Compound, Space group, Method, net magnetization [Bohr magnetons per atom]
pyrochlore lanthanum hafnate, "Fd3̄m, cubic", HSE06 hybrid DFT, 0.00